We ran r2SCAN on P migration by the interstitial mechanism in Al (Fm-3m) (at the highest saddle for diffusion in three dimensions, P next to 4 Al) and found that its nearest P–Al separation is 2.22 angstrom, its distance from P to the nearest ideal Al lattice site is 1.68 angstrom and its jump length of P is 1.29 angstrom.

When solid Mn(C6H5O)(CO)3 (C6H5O has SMILES [O-]C=C1C=CC=C1) (molecular crystal, space group P21/c, 4 formula units per primitive cell) is calculated with rev-vdW-DF2 (remark: this method missed its lab check on differences between like compounds; probably too high, as the crystal has no thermal expansion or disorder), the molar sublimation entropy Δ_subS_m(298 K, 1 bar) is 218 J/(mol K).